We ran DFT-PBEsol on ZrPt$_{4}$Pd in #63 (remark: without LO-TO splitting) and found that its ω$_{max}$(Γ) is 210 cm^-1.